Computed values

Formula & Case & Functional & Remark & Result \\
\hline
an O vacancy in amorphous In-Hf-Zn oxide (In:Hf:Zn = 3:1:2) & mean over sites & HISS + transition-state theory with r2SCAN prefactors & a learned potential made the glass; not checked against measurements; in r2SCAN it would probably ionise first at most sites; a larger cell would probably lower r2SCAN's barrier at most sites & log10 vacancy hopping rate [s⁻¹], lowest-E$_a$ jump, charge 0, 100 °C -6.7; log10 vacancy hopping rate [s⁻¹], lowest-E$_a$ jump, charge 0, 250 °C -0.9; log10 vacancy hopping rate [s⁻¹], lowest-E$_a$ jump, charge 0, 400 °C 2.4 \\
substitutional H on an O site in amorphous indium tin oxide (In/Sn = 1/1) & mean over sites & r2SCAN + transition-state theory & a learned potential made the glass; not checked against measurements & common logarithm of the jump frequency in s⁻¹, lowest-barrier step from H on a metal to a hydroxyl group, charge +1, 100 °C 3.4; common logarithm of the jump frequency in s⁻¹, lowest-barrier step from H on a metal to a hydroxyl group, charge +1, 250 °C 6.2; common logarithm of the jump frequency in s⁻¹, lowest-barrier step from H on a metal to a hydroxyl group, charge +1, 400 °C 7.8 \\